Computed values

crystal	case	functional	remark	result
Y–O bond cleavage in Y(OH)F(H2O)-OY(OH)2(H2O) (a cluster model of Y2O3) by H2O2 in aqueous solution with the reagent's O–O bond left intact	3 additional explicit waters, etchant concentration 1 mol L⁻¹, via initial coordination of the entering ligand to the metal, not the lowest route located	ωB97M-V/SMD//B3LYP-D4	this method missed its lab check; the metal has fewer neighbors than in many solids, so may react far more easily than its film; the metal may hold too few waters; ωB97M-V's barriers on metals are below measured ones; forms with a further bridge, which can be much lower, were left out	Gibbs energy barrier at 25 °C (largest rise from the reactants or any minimum reached first) 48.5 kJ/mol
Si–Si bond scission by NH2O⁻ in water for the silicon model cluster Si(OH)3–SiH3	extra explicit waters: 3, etchant: 1 M, mechanism: associative	ωB97M-V/SMD//B3LYP-D4	this method missed its lab check; B3LYP-D4 and ωB97M-V disagree, so the saddle may be misplaced	Gibbs energy barrier at 25 °C (largest rise from the reactants or any minimum reached first) 39.3 kJ/mol; log10 of the Eyring rate per bond in s⁻¹ (25 °C, 1 mol/L of etchant) 5.9
the aqueous cleavage of the Si-Si bond of Si(SiH3)2(OH)-SiH3 (a cluster model of silicon) by acid hydrolysis with H3O⁺	3 further explicit waters, etchant at 1 mol/L, direct path with no adduct	LC-ωPBE-D3(BJ)/SMD//B3LYP-D4	this method missed its lab check; probably too high, as the hydronium must stay beside the bond	Gibbs energy barrier at 25 °C (largest rise from the reactants or any minimum reached first) 174.2 kJ/mol; log10 of the Eyring rate per bond in s⁻¹ (25 °C, 1 mol/L of etchant) -17.7
the aqueous cleavage of the Si-O bond of Si(NH2)2(OH)-OSiH3 (a cluster model of silicon oxynitride) by H3PO4	3 further explicit waters, etchant at 1 mol/L, an alternative to the lowest path found, associative path	LC-ωPBE-D3(BJ)/SMD//B3LYP-D4	this method missed its lab check	Gibbs energy barrier at 25 °C (largest rise from the reactants or any minimum reached first) 84.4 kJ/mol
aqueous cleavage of the Si-H bond of Si(OSiH3)3-H (a cluster model of silicon's native oxide) by F⁻	extra explicit waters: 3, etchant: 1 M, mechanism: associative	PBE0-D3(BJ)/SMD//B3LYP-D4	this method missed its lab check	Gibbs energy barrier at 25 °C (largest rise from the reactants or any minimum reached first) 75.5 kJ/mol; log10 of the Eyring rate per bond in s⁻¹ (25 °C, 1 mol/L of etchant) -0.4
the aqueous oxidation of the Ge-Sn bond of GeH3-SnH3 (a cluster model of GeSn) by peracetic acid	3 further explicit waters, etchant at 1 mol/L, one-step oxidation	ωB97M-V/C-PCM//B3LYP-D4	this method missed its lab check; B3LYP-D4 and ωB97M-V disagree, so the saddle may be misplaced; probably too high, as this functional overestimates saddles with a long O-O bond	Gibbs energy barrier at 25 °C (largest rise from the reactants or any minimum reached first) 148.2 kJ/mol; log10 of the Eyring rate per bond in s⁻¹ (25 °C, 1 mol/L of etchant) -13.2
Si–O scission (cluster: Si(CH3)(OH)2-OSi(OH)3, model for: low-k OSG, etchant: aq. HF2⁻)	extra explicit waters: 3, etchant: 1 M, mechanism: associative	ωB97M-V/SMD//B3LYP-D4	this method missed its lab check	Gibbs energy barrier at 25 °C (largest rise from the reactants or any minimum reached first) 44.9 kJ/mol; log10 of the Eyring rate per bond in s⁻¹ (25 °C, 1 mol/L of etchant) 4.9; log10 of the second-order Eyring rate constant per bond in L mol⁻¹ s⁻¹ (25 °C, dilute limit) 4.9
acid hydrolysis of the Ge–Cl bond in Ge(OH)3-Cl by aqueous H3O⁺	explicit solvation by 3 further H2O, 1 mol dm⁻³ etchant, associative mechanism as an alternative to the lowest route found	r2SCAN-D4/SMD//B3LYP-D4	this method missed its lab check; probably too high, as the hydronium must stay beside the bond	Gibbs energy barrier at 25 °C (largest rise from the reactants or any minimum reached first) 72.1 kJ/mol
breaking of the Si-O bond in a cluster model of SiO2, Si(OSiH3)3-OH, on reaction with F⁻ in the aqueous phase	extra explicit waters: 3, etchant: 1 M, mechanism: associative	PBE0-D3(BJ)/SMD//B3LYP-D4	this method missed its lab check	Gibbs energy barrier at 25 °C (largest rise from the reactants or any minimum reached first) 92.2 kJ/mol; log10 of the Eyring rate per bond in s⁻¹ (25 °C, 1 mol/L of etchant) -3.4
HBr-mediated In–Sb bond scission in the InSb model cluster In(OH)2(H2O)-SbH2 in water	adduct-free direct pathway, 1 M etchant as a preformed complex, 3 added explicit waters	ωB97M-V/C-PCM//B3LYP-D4	this method missed its lab check; a lower path may exist; the metal has fewer neighbors than in many solids, so may react far more easily than its film; the metal may hold too few waters; ωB97M-V's barriers on metals are below measured ones	Gibbs energy barrier at 25 °C (largest rise from the reactants or any minimum reached first, even off the path) 171.1 kJ/mol; log10 of the Eyring rate per bond in s⁻¹ (25 °C, 1 mol/L of preassociated etchant) -17.2
oxidation of the Si–H bond in Si(OH)F2-H by HO2⁻ in water	3 more waters included explicitly, 1 mol dm⁻³ etchant, oxidation proceeds stepwise	DLPNO-CCSD(T)/CBS//B3LYP-D4 plus ωB97M-V/SMD solvation	this method missed its lab check	Gibbs energy barrier at 25 °C (largest rise from the reactants or any minimum reached first, even off the path) 76.0 kJ/mol; log10 of the Eyring rate per bond in s⁻¹ (25 °C, 1 mol/L of etchant) -0.5
Si-H bond cleavage in SiH2(GeH3)-H (SiGe cluster model) by aqueous HF2⁻	extra explicit waters: 3, etchant: 1 M, mechanism: associative	PBE0-D3(BJ)/SMD//B3LYP-D4	this method missed its lab check	Gibbs energy barrier at 25 °C (largest rise from the reactants or any minimum reached first) 72.6 kJ/mol; log10 of the Eyring rate per bond in s⁻¹ (25 °C, 1 mol/L of etchant) 0.1